O monovacancy near the interface of ZnO(112̄0) capped with amorphous Al₂O₃, d_int = 0.5 Å in ZnO (interface #1), 1NN shell: 1 Al, 3 Zn; DFT (r2SCAN) (remark: one site in one model; the same calculation in HSE06 missed its lab check); transition level above valence band of ZnO (+2/0) 1.15 eV